DFT results

Crystal  Space group  System  Theory  Remark  Result  experimental value
Ga2InSb2  P-3m1  -  DFT-r2SCAN  -  basal-plane resistivity due to electron-phonon scattering at room temperature 34.24 μΩ cm; phonon-limited electrical resistivity ρc at room temperature 38.48 μΩ cm; e-ph coupling constant 0.727; electron MFP at room temperature 5.492 nm  -
SrAlPd2Ga  I-4m2  on the lattice of SrMgPd2Ga  DFT-PBEsol  -  basal-plane resistivity due to electron-phonon scattering at room temperature 9.485 μΩ cm; phonon-limited electrical resistivity ρc at room temperature 29.97 μΩ cm; e-ph coupling constant 0.377; electron MFP at room temperature 9.814 nm  -
Ti4Mo  R-3m  -  DFT-r2SCAN  -  basal-plane resistivity due to electron-phonon scattering at room temperature 52.06 μΩ cm; phonon-limited electrical resistivity ρc at room temperature 45.64 μΩ cm; e-ph coupling constant 0.560; electron MFP at room temperature 3.365 nm  Ti0.8Mo0.2 (alloy, Im-3m): resistivity 118 μΩ cm (298 K)
SrMgZrPt2  I-4m2  on the lattice of SrMgTiPt2  DFT-r2SCAN  -  basal-plane resistivity due to electron-phonon scattering at room temperature 52.71 μΩ cm; phonon-limited electrical resistivity ρc at room temperature 56.27 μΩ cm; e-ph coupling constant 0.484; electron MFP at room temperature 3.619 nm  -
Ag3B  P6_322  -  DFT-PBEsol  doubtful  basal-plane resistivity due to electron-phonon scattering at room temperature 91.77 μΩ cm; phonon-limited electrical resistivity ρc at room temperature 65.19 μΩ cm; e-ph coupling constant 0.491; electron MFP at room temperature 11.36 nm  -
Mg2ZrCu  I4/mmm  -  DFT-r2SCAN  -  basal-plane resistivity due to electron-phonon scattering at room temperature 34.52 μΩ cm; phonon-limited electrical resistivity ρc at room temperature 41.50 μΩ cm; e-ph coupling constant 0.361; electron MFP at room temperature 7.158 nm  -
Pd2Au2Sn  I4/mmm  on the lattice of Pd2Au2Al  DFT-PBEsol  -  basal-plane resistivity due to electron-phonon scattering at room temperature 5.919 μΩ cm; phonon-limited electrical resistivity ρc at room temperature 6.393 μΩ cm; e-ph coupling constant 0.237; electron MFP at room temperature 18.00 nm  -
MgMo4AlC2  P-6m2  -  DFT-r2SCAN  -  basal-plane resistivity due to electron-phonon scattering at room temperature 15.01 μΩ cm; phonon-limited electrical resistivity ρc at room temperature 51.58 μΩ cm; e-ph coupling constant 0.373; electron MFP at room temperature 6.478 nm  -
Hf2Te  I4/mmm  on the lattice of Ti2Te  DFT-r2SCAN  -  basal-plane resistivity due to electron-phonon scattering at room temperature 15.41 μΩ cm; phonon-limited electrical resistivity ρc at room temperature 11.48 μΩ cm; e-ph coupling constant 0.374; electron MFP at room temperature 8.366 nm  -
LaNi2Ge  R-3m  -  DFT-r2SCAN  -  basal-plane resistivity due to electron-phonon scattering at room temperature 14.11 μΩ cm; phonon-limited electrical resistivity ρc at room temperature 59.31 μΩ cm; e-ph coupling constant 0.374; electron MFP at room temperature 6.737 nm  -
Ta2V3Nb  R-3m  -  DFT-r2SCAN  -  basal-plane resistivity due to electron-phonon scattering at room temperature 85.88 μΩ cm; phonon-limited electrical resistivity ρc at room temperature 60.16 μΩ cm; e-ph coupling constant 0.700; electron MFP at room temperature 1.813 nm  -
TiPdP  P-62m  on the lattice of ScPdP  DFT-PBEsol  doubtful  basal-plane resistivity due to electron-phonon scattering at room temperature 238.2 μΩ cm; phonon-limited electrical resistivity ρc at room temperature 182.2 μΩ cm; e-ph coupling constant 1.075; electron MFP at room temperature 1.010 nm  -
AgPt  P4/nmm  2 + 2 superlattice  DFT-PBEsol  -  basal-plane resistivity due to electron-phonon scattering at room temperature 9.255 μΩ cm; phonon-limited electrical resistivity ρc at room temperature 15.03 μΩ cm; e-ph coupling constant 0.364; electron MFP at room temperature 10.76 nm  -
TaPd2Ga  P4/mmm  -  DFT-r2SCAN  -  basal-plane resistivity due to electron-phonon scattering at room temperature 17.48 μΩ cm; phonon-limited electrical resistivity ρc at room temperature 17.96 μΩ cm; e-ph coupling constant 0.543; electron MFP at room temperature 6.358 nm  -
WIrCu  P4/nmm  -  DFT-r2SCAN  -  basal-plane resistivity due to electron-phonon scattering at room temperature 12.88 μΩ cm; phonon-limited electrical resistivity ρc at room temperature 31.80 μΩ cm; e-ph coupling constant 0.461; electron MFP at room temperature 5.410 nm  -
Cu2AgSn2  P-3m1  -  DFT-r2SCAN  -  basal-plane resistivity due to electron-phonon scattering at room temperature 16.26 μΩ cm; phonon-limited electrical resistivity ρc at room temperature 10.38 μΩ cm; e-ph coupling constant 0.622; electron MFP at room temperature 7.785 nm  -
PtAg5  P-62m  -  DFT-r2SCAN  -  basal-plane resistivity due to electron-phonon scattering at room temperature 2.744 μΩ cm; phonon-limited electrical resistivity ρc at room temperature 3.047 μΩ cm; e-ph coupling constant 0.123; electron MFP at room temperature 40.16 nm  -
Ir2PdSi2  P4/mbm  -  DFT-r2SCAN  -  basal-plane resistivity due to electron-phonon scattering at room temperature 25.96 μΩ cm; phonon-limited electrical resistivity ρc at room temperature 15.68 μΩ cm; e-ph coupling constant 0.449; electron MFP at room temperature 7.658 nm  -
TaAgGe2  P4/nmm  -  DFT-r2SCAN  -  basal-plane resistivity due to electron-phonon scattering at room temperature 43.23 μΩ cm; phonon-limited electrical resistivity ρc at room temperature 81.22 μΩ cm; e-ph coupling constant 0.321; electron MFP at room temperature 7.441 nm  -
ScLiGa2  R-3m  -  DFT-r2SCAN  -  basal-plane resistivity due to electron-phonon scattering at room temperature 30.59 μΩ cm; phonon-limited electrical resistivity ρc at room temperature 26.67 μΩ cm; e-ph coupling constant 0.352; electron MFP at room temperature 7.710 nm  -
Pt2CdCu  P4mm  on the lattice of Pt2AuCu  DFT-PBEsol  -  basal-plane resistivity due to electron-phonon scattering at room temperature 4.872 μΩ cm; e-ph coupling constant 0.206; electron MFP at room temperature 16.14 nm  -
Sr2Ca  I4/mmm  -  DFT-PBEsol  -  basal-plane resistivity due to electron-phonon scattering at room temperature 27.97 μΩ cm; phonon-limited electrical resistivity ρc at room temperature 31.18 μΩ cm; e-ph coupling constant 0.201; electron MFP at room temperature 13.92 nm  -
TaTi2Al4  I4/mmm  -  DFT-r2SCAN  -  basal-plane resistivity due to electron-phonon scattering at room temperature 64.15 μΩ cm; phonon-limited electrical resistivity ρc at room temperature 23.84 μΩ cm; e-ph coupling constant 0.356; electron MFP at room temperature 4.882 nm  -
TaTiRu3Co3  P4mm  -  DFT-r2SCAN  -  basal-plane resistivity due to electron-phonon scattering at room temperature 36.37 μΩ cm; phonon-limited electrical resistivity ρc at room temperature 56.71 μΩ cm; e-ph coupling constant 0.751; electron MFP at room temperature 2.685 nm  -
Zr3IrRhNiAl3  P-6  -  DFT-r2SCAN  -  basal-plane resistivity due to electron-phonon scattering at room temperature 158.6 μΩ cm; phonon-limited electrical resistivity ρc at room temperature 18.18 μΩ cm; e-ph coupling constant 0.455; electron MFP at room temperature 4.725 nm  -
AuCu6Zn  P4/mmm  on the lattice of NiCu6Zn  DFT-r2SCAN  -  basal-plane resistivity due to electron-phonon scattering at room temperature 2.961 μΩ cm; phonon-limited electrical resistivity ρc at room temperature 2.601 μΩ cm; e-ph coupling constant 0.155; electron MFP at room temperature 29.81 nm  -
ZrMoGe2Sb2  P4mm  -  DFT-r2SCAN  doubtful  basal-plane resistivity due to electron-phonon scattering at room temperature 62.76 μΩ cm; phonon-limited electrical resistivity ρc at room temperature 45.88 μΩ cm; e-ph coupling constant 0.235; electron MFP at room temperature 8.492 nm  -
La3CuN3  P4/mmm  -  DFT-r2SCAN  -  basal-plane resistivity due to electron-phonon scattering at room temperature 21.08 μΩ cm; phonon-limited electrical resistivity ρc at room temperature 58.85 μΩ cm; e-ph coupling constant 0.266; electron MFP at room temperature 10.88 nm  -
ZrPdAl  P6_3/mmc  on the lattice of ZrNiAl  DFT-PBEsol  -  basal-plane resistivity due to electron-phonon scattering at room temperature 33.48 μΩ cm; phonon-limited electrical resistivity ρc at room temperature 17.33 μΩ cm; e-ph coupling constant 0.483; electron MFP at room temperature 5.896 nm  -
Y2ZrZn  P4mm  on the lattice of Sc2ZrZn  DFT-PBEsol  -  basal-plane resistivity due to electron-phonon scattering at room temperature 59.17 μΩ cm; phonon-limited electrical resistivity ρc at room temperature 96.94 μΩ cm; e-ph coupling constant 0.958; electron MFP at room temperature 2.086 nm  -
SrMgZnAl2  I-4m2  -  DFT-r2SCAN  -  basal-plane resistivity due to electron-phonon scattering at room temperature 16.62 μΩ cm; phonon-limited electrical resistivity ρc at room temperature 11.97 μΩ cm; e-ph coupling constant 0.367; electron MFP at room temperature 10.09 nm  -
La2CuSiAl6  P4mm  -  DFT-r2SCAN  -  basal-plane resistivity due to electron-phonon scattering at room temperature 58.38 μΩ cm; phonon-limited electrical resistivity ρc at room temperature 47.86 μΩ cm; e-ph coupling constant 0.739; electron MFP at room temperature 3.430 nm  -